Calculated properties

gaseous PhOMe, name: anisole / G0W0@ωB97X-D3(BJ)//ωB97X-D3(BJ) / ionisation energy of occupied level 1, counted from the highest, degenerate levels grouped: 8.4 eV / ionisation energy of occupied level 2, counted from the highest, degenerate levels grouped: 9.3 eV / ionisation energy of occupied level 3, counted from the highest, degenerate levels grouped: 11.7 eV / ionisation energy of occupied level 4, counted from the highest, degenerate levels grouped: 12.7 eV / ionisation energy of occupied level 5, counted from the highest, degenerate levels grouped: 13.0 eV / ionisation energy of occupied level 6, counted from the highest, degenerate levels grouped: 13.1 eV
GaN (gallium nitride), Ir_Ga defect, charge +2, atom: N with 1 Ir at 1.93 Å and 3 Ga at 2.02 Å, 1.9 Å from the defect / r2SCAN meta-GGA / ground-state q_Bader(N): -1.30 e / N Bader charge variation ΔQ with respect to the perfect lattice: 0.31 e
GaP (gallium phosphide), Li_Ga defect, charge -1, spin 1/2, about C3v symmetry, nucleus: Ga with 4 P at 2.33 to 2.38 Å, 6.01 Å from the atom with the most spin, mean of 3 alike / HSE06 hybrid DFT (remark: rough, as it's sensitive to the k-mesh; the isotropic part lacks core polarization) / Fermi contact term for ⁶⁹Ga: 3.15 MHz / anisotropic part (A∥ − a_iso)/2 of the ⁶⁹Ga hyperfine interaction: 3.78 MHz
zero-bias MIM junction of FE ZrO2(111) (Pca2_1) with Re(0001) on both sides, 6 cation layers, hexagonal close-packed Re strained into lattice match with the film, sharp-interface monodomain model, P relative to Fm-3m fluorite / r²SCAN+rVV10 (remark: this method missed its lab check; includes any change in the interface's bonding) / change in the interfacial barrier EC − EF on ferroelectric switching (P away from minus toward the electrode): 0.22 eV / effective electrode screening length (λ_eff): 0.033 Å
lone Ir adatom on biaxially stretched graphene (1.5% tensile strain) / r²SCAN+rVV10 / d_min(adatom–C) at the lowest-energy adsorption site: 2.06 Å / height above the topmost atom of the clean surface at the most stable adsorption site: 2.10 Å / q_Bader at the most stable adsorption site: 0.12 e / absolute Hirshfeld spin moment of the adatom at its most stable site: 1.02 μ_B
Sr-doped tetragonal (P42/nmc) Hf0.5Zr0.5O2 with Sr on 3.12% of cation sites and compensating vacancies on 1.56% of O sites, epitaxial constraint: polar phase (111), biaxial strain 0%, orientation of lowest energy for this phase, 1 SQS, Zr16Hf15SrO63 / r²SCAN+rVV10 / mean bond length around O: 2.144 Å
a rearranged form of α-cristobalite SiO2(101) with NH2, after replacing 2.5 NH2 per nm² by F, 1.63 nm² cell / HSE06//r²SCAN+rVV10 (remark: the surface is metastable, as it has a lower form) / highest occupied energy level in the top half of the slab with respect to vacuum: -7.39 eV / lowest unoccupied state in the upper half of the slab, referenced to the vacuum level: -1.05 eV
thermal ALD of ZrSi2 on Si-terminated ZrSi2(021) (axes c < a < b) from ZrI4, then SiCl4, then H2, doses: 10 Pa for 2 s then 100 Pa for 10 s then 100 Pa for 10 s, with 5 s purges / a mean-field microkinetic model on r²SCAN+rVV10//rev-vdW-DF2 (worse than guessing on published processes) (remark: this model missed its lab check; some by-products' volatility is assumed; no growth of ZrSi2; that may be false, as this functional puts deposition too far uphill) / net areal density of Si atoms added per cycle at 100 °C: 0.00 atoms/nm² / net areal density of Zr atoms added per cycle at 100 °C: 0.00 atoms/nm² / net areal density of Si atoms added per cycle at 200 °C: 0.00 atoms/nm² / net areal density of Zr atoms added per cycle at 200 °C: 0.00 atoms/nm² / net areal density of Si atoms added per cycle at 300 °C: 0.00 atoms/nm² / net areal density of Zr atoms added per cycle at 300 °C: 0.00 atoms/nm²
Si-Si oxidation in the SiH(SiH3)2-SiH3 silicon cluster model by H2O2(aq), 6 additional explicit water molecules, 1 M etchant, stepwise oxidation / LC-ωPBE-D3(BJ)/SMD//B3LYP-D4 (remark: this method missed its lab check; the change with temperature is unreliable) / base-10 logarithm of the per-bond Eyring rate in s⁻¹ at 80 °C and an etchant concentration of 1 mol L⁻¹: -10.0
AlN (aluminum nitride), Mg_Al-Ti_Al, charge -1, spin 1/2, about Cs symmetry, nucleus: Ti with 4 N at 1.90 to 2.09 Å, part of the defect and with the most spin / HSE06 hybrid DFT / local spin population from Voronoi analysis: 0.874 electrons / PAW-sphere s spin population of the atom: 0.007 electrons / integrated p spin density inside the atomic PAW sphere: 0.006 electrons / d-orbital spin population in the atom's PAW sphere: 0.825 electrons
HfSi2 (hafnium disilicide) (Cmcm, orthorhombic), O_i-V_Hf / RPBE + defect scattering theory (remark: not checked against measurements; another form may be the real one; another form has nearly the same energy) / orientationally averaged specific residual resistivity (dilute limit): 71.4 μΩ cm per at.%
the reaction SiHCl3* → SiHCl2* + Cl* on Si-terminated TaSi2(10-12) precovered with 7.9 Br per nm², 1.53 nm² cell / harmonic transition-state theory on RPBE//rev-vdW-DF2 (remark: the surface itself rearranges; the layer rearranges into a lower form than its reference; the layer rearranges into a higher form than its reference, and a lower one may exist; the layer has a lower arrangement that the search missed; may include a further rebuilding of the surface; only an estimate, as no saddle converged) / log10 of the reverse rate coefficient in s⁻¹ per surface site at 300 °C, for unit coverages of the reacting species: 3.9
amorphous gallium zinc oxide with an atomic Ga:Zn ratio of 1:1, O atom (bonded to 2 Ga and 2 Zn; 3.36 Å from the defect) at an O vacancy holding one H (charge +1; as H on metal; the missing O was bonded to 1 Ga and 2 Zn; nearest metals Zn at 1.7 Å, Zn at 2.0 Å, Ga at 2.9 Å, Ga at 3.0 Å and Ga at 3.4 Å) / LAK on r²SCAN geometries (remark: such values missed their lab check; a learned potential made the glass) / nuclear quadrupole coupling constant C_Q of ¹⁷O: 2.56 MHz
gas-phase insertion Al(CH3CH(CH3)O)(CH3)2 + GeH2 → Al(CH3CH(CH3)O)(GeH2CH3)(CH3) / PW6B95-D3(BJ)//ωB97X-D3(BJ) / ΔH of reaction at 298 K: -163.2 kJ/mol
2H-tungsten disulfide (P6_3/mmc, hexagonal), C_S-V_W, 2H polytype, at the measured lattice, charge -2, C1 symmetry, local vibrational mode: the 3rd highest of 4 / r2SCAN meta-GGA / proportion of the vibrational mode's kinetic energy localised on the carbon of the defect: 0.90 / kinetic energy fraction of the mode localized on a W neighbor at 2.13 Å from the defect C: 0.05 / angle of the mode eigenvector to the crystallographic c axis at the defect's carbon atom: 86 degrees
iPrOH adsorbed on Si(111), with one Cl on each top Si atom, coverage 0.87 per nm², intact / RPBE-D3//r²SCAN+rVV10 (remark: not checked against measurements) / binding energy to the surface (negative if bound): -0.24 eV
diffusion of the pair of substitutional Zn and a vacancy on Si sites along the (110) twin boundary in MnP-type NiSi / r2SCAN meta-GGA (remark: not checked against measurements) / energy of the defect at the boundary minus that of the same defect in bulk NiSi: -0.91 eV
polar orthorhombic (Pca21) Hf0.5Zr0.5O2 with Tb on 6.25% of the cation sites and compensating vacancies on 1.56% of the O sites, stress-free cell, one SQS of composition Hf15Zr15Tb2O63, uniform +P to -P reversal, polar ↔ spacer layers / HSE06 on r²SCAN+rVV10 geometries (remark: not checked against measurements) / energy barrier for polarization reversal: 46.2 meV per formula unit
product complex of the gas-phase ligand exchange Ir(CH2CHCHCH2)Cp + Al(CH3)3 → Ir(CH2CHCHCH2)(CH3) + Al(CH3)2Cp, singlet state / ωB97M-V//ωB97X-D3(BJ) (remark: not checked against measurements) / H − H(separated reactants) at 298 K: 30.4 kJ/mol
amorphous In-Ga-Zn oxide (In:Ga:Zn = 3:1:1), In atom (bonded to 4 O and 1 H; to 5 O without the defect; 2.02 Å from the defect) at an O vacancy holding two H (charge +2; as one H on metal and a hydroxyl; the missing O was bonded to 2 In and 1 Ga; nearest metals Ga at 1.7 Å, In at 2.3 Å, In at 2.9 Å, In at 3.3 Å and Zn at 3.4 Å) / r2SCAN meta-GGA (remark: not checked against measurements; a learned potential made the glass; includes a lasting rearrangement of the glass; without the cell's charged background, about 0.2 eV higher per unit of positive charge; with the core hole its sign may differ) / initial-state chemical shift of the In 1s binding energy from its mean in the defect-free film: 0.83 eV / change in the atom's initial-state In 1s binding energy on introducing the defect: 0.52 eV
amorphous indium zinc oxide with an atomic In:Zn ratio of 1:1, metal atom (of those within 4 Å) whose 1s level changes most at interstitial H (charge +1) / HSE06 ΔSCF on r²SCAN geometries (remark: not checked against measurements; a learned potential made the glass; without the cell's charged background, about 0.2 eV higher per unit of positive charge; some sites aren't minima in HSE06; some sites include a lasting rearrangement of the glass) / Zn 2p core-level shift (CLS) averaged over 14 Zn sites and referenced to the mean Zn binding energy in the defect-free film: 0.33 eV / minimum Zn 2p core-level binding-energy shift over 14 Zn sites (relative to the Zn mean in the defect-free film): -0.22 eV / Zn 2p chemical shift with respect to the average Zn 2p binding energy in the defect-free film, highest of 14 sites where that atom is zinc: 0.90 eV
H2 on PF3/Mo(110) at a precoverage of 3.6 PF3/nm², slab cell with a surface area of 1.12 nm² / rev-vdW-DF2 (remark: it may split as it lands) / adsorbate net charge from Bader charge analysis: -0.10 e / Δφ on adsorption: 0.12 eV / top harmonic vibrational frequency of the adsorbed species: 2690 cm^-1
intermediate structure in the gas-phase conversion of Mo(C6H6)(CO)2 and CH4 into MoH(C6H6)(CH3)(CO)2 by oxidative addition, 2S+1 = 1, bonds present: old and new, off-path structure / ωB97X-D3(BJ) / carbon–hydrogen distance for the bond that the reaction cleaves: 1.12 Å / Mayer bond order of the reaction's scissile C–H bond: 0.89 / d(Mo–C) for the bond formed by the reaction: 2.67 Å / Mo-C Mayer bond order (bond formed by the reaction): 0.21 / d(Mo–H) for the bond formed by the reaction: 2.16 Å / Mo-H Mayer bond order (bond formed by the reaction): 0.10
the gas-phase protolysis Sc(Me-amd)Cp2 + HI → Sc(Me-amd)CpI + CpH, Me-amd: N,N'-dimethylacetamidinate / PBE0-D3(BJ)//ωB97X-D3(BJ) (remark: the same calculation in ωB97M-V missed its lab check on activation energies) / enthalpic barrier at 298 K from infinitely separated reactants along the singlet reaction path: 18.0 kJ/mol
unfunctionalized NiAl(110), ordered monolayer of the phosphonic acid C6H2F5O3P (R-PO(OH)2 → RPO3H* + ½ H2, R = pentafluorophenyl), 2-molecule cell, 4.33 molecules/nm² / rev-vdW-DF2 (remark: this kind of calculation missed its lab check) / molecular layer thickness, taken as the vertical distance from the uncoated surface's top atom to the layer's top atom, H not counted: 8.3 Å
BaZrO3 (barium zirconate) (Pm-3m, cubic), cleavage on the (100) plane, cubic perovskite, interplanar spacing 2.10 Å at the cleavage plane, asymmetric termination with Zr+O on one face and Ba+O on the other / r²SCAN+rVV10 on r²SCAN geometries (remark: not checked against measurements) / peak cohesive stress in unrelaxed cleavage, approximated by the stress at r2SCAN's peak-stress opening: 19.7 GPa
amorphous indium gallium oxide with an atomic In:Ga ratio of 2:1, O atom (bonded to 1 In and 2 Ga; 2.67 Å from the defect) at interstitial H (charge -1; as H on metal; nearest metals Ga at 1.7 Å, In at 2.2 Å, In at 2.8 Å, Ga at 2.9 Å and Ga at 3.1 Å) / HSE06 on r²SCAN geometries (remark: such values missed their lab check; a learned potential made the glass; the structure isn't a minimum in HSE06; usually not the lowest form at this charge) / nuclear quadrupole coupling constant C_Q of ¹⁷O: 4.38 MHz
splitting of surface-bound CH3CH(CH3)OH into surface-bound CH3C(CH3)OH and H on the iridium (111) surface already carrying 1.9 cyclopentadienyl ligands per square nanometer, slab cell with a surface area of 1.61 nm² / harmonic transition-state theory on r²SCAN+rVV10//rev-vdW-DF2 (remark: the same calculation in rev-vdW-DF2 missed its lab check on clean surfaces' barriers; the layer has a lower arrangement that the search missed; any barrier to entering the layer is left out; may be too fast, as any rise to the separated fragments isn't counted) / log₁₀ of the reaction probability per gas-surface collision at 300 °C, without blocking by the layer: -2.3
gas-phase ligand exchange TaCp(CO)4 + AlH3 → TaH(CO)4 + AlH2Cp / ωB97M-V//ωB97X-D3(BJ) (remark: not checked against measurements) / ΔH of reaction at 298 K: 232.9 kJ/mol / reaction Gibbs free energy (T = 100 °C, p = 1 bar): 218.4 kJ/mol / reaction Gibbs free energy (T = 200 °C, p = 1 bar): 213.6 kJ/mol / reaction Gibbs free energy (T = 300 °C, p = 1 bar): 208.6 kJ/mol / reaction Gibbs free energy (T = 400 °C, p = 1 bar): 203.4 kJ/mol
rutile SnO2 (P42/mnm), In on Sn's site, charge 0, spin 1/2, about Cs symmetry, nucleus: In with 6 O at 2.09 to 2.29 Å, part of the defect, 2.29 Å from the atom with the most spin / PBEsol on HSE06 geometries / ¹¹⁵In nuclear quadrupole coupling constant: 132 MHz / local spin population from Voronoi analysis: -0.004 electrons
surface-bound Si(CH3)3(N(C(CH3)(NCH3))(CH3)) splitting into surface-bound Me-amd and Si(CH3)3 on Co(0001), Me-amd: N,N'-dimethylacetamidinate / optB88-vdW//rev-vdW-DF2 (remark: not checked against measurements) / energy change of the surface reaction, each species adsorbed on its own: -0.54 eV
amorphous In-Zn oxide (In:Zn = 1:2), O atom (bonded to 3 In and 1 Zn at 2.06 to 2.20 Å), defect-free, quenched sample 7 / HSE06 on r²SCAN geometries (remark: such values missed their lab check; a learned potential made the glass) / nuclear quadrupole coupling constant C_Q of ¹⁷O: -0.95 MHz